Calculated properties

1. wurtzite BeO (P63mc), interstitial Cl: DD-RSH-CAM (remark: a lower state may be missing; the guest may have taken a host atom's site; the carriers may be the host's own; a charge may not be stable; the host's gap may be too wide; this method missed its lab check) transition level (3+/+) above Ev 0.93 eV, transition level (3+/+) below Ec 10.75 eV
2. N_S in free-standing monolayer 1T-HfS2: r2SCAN+rVV10 + SOC (remark: depends on the cell's size; such values missed their lab check) donor level (+/0) above Ev -0.83 eV, donor ionization energy (+/0) 2.39 eV, charge-state transition energy E(+1/0) on the absolute vacuum scale -7.47 eV
3. C_i (intralayer) in free-standing monolayer 2H-WS2: r2SCAN+rVV10 + SOC (remark: the same atoms are lower as another defect; a charge between them is left out, and may be lower; an unsure charge correction; such values missed their lab check) transition level (0/2−) above Ev 2.36 eV, transition level (0/2−) below Ec -0.65 eV, charge-state transition energy E(0/-2) on the absolute vacuum scale -3.36 eV
4. added Al atom in a-Al2O3, mean over the most stable site of each cell: DFT (r2SCAN) (remark: not checked against measurements; a learned potential made the glass; a charge between them is left out, as it didn't stay on the guest) transition level (3+/+) above Ev 3.14 eV
5. bixbyite scandium(III) oxide, oxygen–scandium divacancy, lowest-energy configuration for each charge state: hybrid DFT (HSE06) (remark: not checked against measurements) triple acceptor level (2−/3−) above Ev 5.43 eV, pressure coefficient of the (-2/-3) charge transition level with respect to the valence band edge 15 meV/GPa, pressure derivative of the (-2/-3) level depth below the conduction-band minimum -7 meV/GPa
6. 4H-SiC (P63mc), N on C's site next to a vacancy of Si, in its lowest form at each charge: hybrid DFT (HSE06) (remark: not checked against measurements) double acceptor level (−/2−) above Ev 2.33 eV, pressure coefficient of the (-1/-2) charge transition level with respect to the valence band edge 6 meV/GPa, pressure derivative of the (-1/-2) level depth below the conduction-band minimum -4 meV/GPa
7. monoclinic As2Se3 (P21/c), N on Se's site, on the 4e site with 2 As neighbours at a mean 2.41 Å: DD-RSH-CAM (remark: this method missed its lab check) transition level (+/−) above Ev 0.67 eV, transition level (+/−) below Ec 1.52 eV
8. HfSiO4 (I41/amd), interstitial Mo: hybrid DFT (HSE06) (remark: a lower state may be missing; less sure for a partly filled d or f shell; an unsure finite-size correction; the host's gap may be too narrow; this method missed its lab check) transition level (6+/5+) above Ev 0.64 eV, transition level (6+/5+) below Ec 6.58 eV
9. hafnium zirconate (P2_1, No. 4), substitutional zinc on the hafnium site, chemically ordered alloy: r2SCAN with HSE06 band edges (remark: the host's gap may be too narrow; the carriers probably lie mostly on the host's atoms) transition level (0/2−) above Ev 1.25 eV, transition level (0/2−) below Ec 4.45 eV
10. α-quartz silicon dioxide, substitutional fluorine on the oxygen site: G0W0@r2SCAN + r2SCAN relaxation energies (remark: the host's gap may be too narrow; the carriers probably lie mostly on the host's atoms; not converged with the cell's size; not checked against measurements) transition level (+/−) above Ev 6.47 eV
11. an extra Cu atom in hydrogenated amorphous silicon carbide (SiC:H) with 42% H, mean over cells' lowest sites: HSE06 on r2SCAN geometries (remark: not checked against measurements; the glass is a bond-switching model) donor level (+/0) above Ev 1.57 eV, acceptor ionization energy (0/−) 1.81 eV
12. gallium(III) nitride, substitutional antimony on the gallium site, net magnetization 0 μB (q = +2), 1 μB (q = +1): hybrid DFT (HSE06) double donor level (2+/+) above Ev 2.62 eV, double donor level (2+/+) below Ec 0.59 eV
13. ScAl7N8 (Cm), Ta on Sc's site, an ordered alloy: G0W0@r2SCAN + r2SCAN relaxation energies (remark: spin-orbit coupling matters here, and is left out; less sure for a partly filled d or f shell; the host's gap may be too narrow; not converged with the cell's size; not checked against measurements) double donor level (2+/+) above Ev 3.90 eV
14. substrate-free 1L-InSe with one adsorbed Na atom: r2SCAN+rVV10 (remark: a shallow level, mostly set by the cell's size; depends on the cell's size; such values missed their lab check) donor level (+/0) above Ev 1.72 eV, donor ionization energy (+/0) 0.35 eV, charge-state transition energy E(+1/0) on the absolute vacuum scale -4.55 eV
15. tetragonal barium titanium oxide, substitutional nickel on the titanium site: r2SCAN with HSE06 band edges (remark: the perfect host is probably unstable at 0 K; less sure for a partly filled d or f shell; the host's gap is unsure; this method missed its lab check) transition level (0/2−) above Ev 0.98 eV, transition level (0/2−) below Ec 2.33 eV
16. C_Se–V_Se complex with both defects in the same Se plane of free-standing monolayer 2H-WSe2: dielectric-dependent range-separated hybrid r2SCAN (remark: a charge is only barely stable; such values missed their lab check) donor level (+/0) above Ev 0.09 eV, donor ionization energy (+/0) 2.49 eV, charge-state transition energy E(+1/0) on the absolute vacuum scale -5.68 eV